Simulation summary

Q: What does DFT (r2SCAN) give for TbTiO₃F [P2₁/c]?
A: The pressure coefficient of the mean refractive index is 3.60 10⁻³ per GPa, the largest stress-optical coefficient is 6.53 per TPa, the max. AOFM for longitudinal acoustic waves is 1.98 10⁻¹⁵ s³/kg and the highest value of the Brillouin figure n⁷p²/(ρv) is 243.8 10⁻⁹ m² s/kg.

Task: estimate the r2SCAN+rVV10 result for Cu₂ZnSiTe₂S₂ [C2].
Answer: pressure coefficient of the mean refractive index 1.82 10⁻³ per GPa, largest stress-optical coefficient 43.6 per TPa, max. AOFM for longitudinal acoustic waves 9.42 10⁻¹⁵ s³/kg and highest value of the Brillouin figure n⁷p²/(ρv) 571.4 10⁻⁹ m² s/kg

Task: estimate the r2SCAN+rVV10 result for Ga₄SnSb₂Te [I-4].
Answer: pressure coefficient of the mean refractive index -74.05 10⁻³ per GPa, largest stress-optical coefficient 25.64 per TPa, max. AOFM for longitudinal acoustic waves 304.02 10⁻¹⁵ s³/kg and highest value of the Brillouin figure n⁷p²/(ρv) 17019 10⁻⁹ m² s/kg

Q: What does r2SCAN+rVV10 give for magnesium zinc selenide (MgZn₂Se₃) [Cmc2₁]?
A: The pressure coefficient of the mean refractive index is -0.74 10⁻³ per GPa, the largest stress-optical coefficient is 15.1 per TPa, the max. AOFM for longitudinal acoustic waves is 1.81 10⁻¹⁵ s³/kg and the highest value of the Brillouin figure n⁷p²/(ρv) is 19.7 10⁻⁹ m² s/kg.